PBEsol, quasi-harmonic to first order run on intermetallic Y2Al2Sn3 (C2/m, No. 12) finished: αL (directional mean, 300 K, PBEsol) = 14.3 ppm/°C, linear thermal expansivity α averaged from 300 K to 1000 K using the PBEsol functional = 14.9 ppm/°C, average Grüneisen parameter at 300 K (PBEsol) = 1.63, αV BT (300 K, PBEsol) = 2.69 MPa/K
PBEsol, quasi-harmonic to first order run on CsCl-type CoFe finished: αL (directional mean, 300 K, PBEsol) = 7.6 ppm/°C, linear thermal expansivity α averaged from 300 K to 1000 K using the PBEsol functional = 8.1 ppm/°C, average Grüneisen parameter at 300 K (PBEsol) = 1.41, αV BT (300 K, PBEsol) = 4.92 MPa/K